Simulation summary

Calculations on a Br atom (in a molecule with no bond to the surface; bonded to 3 F) of intact adsorbed BrF3 on OH-terminated α-cristobalite SiO₂(101) bearing 4.9 single Si–OH groups per square nanometer (coverage = 0.61/nm2) with r2SCAN ΔSCF on r2SCAN+rVV10 geometries (remark: not checked against measurements) yield an initial-state part of the Br 3d5/2 shift (relative to Br bonded to 3 F in gaseous BrF3) of -0.10 eV.